Simulation summary

tetragonal calcium aluminum niobium oxide Ca$_2$AlNbO$_6$ (#123) by MACE-MPA-0 (machine-learned potential) -> modulus of rigidity (Hill average) 92.66 GPa, Young's modulus (Voigt–Reuss–Hill average) 237.3 GPa, c$_{11}$ 358.5 GPa, c$_{12}$ 100.2 GPa, c$_{13}$ 103.6 GPa, c$_{33}$ 294.4 GPa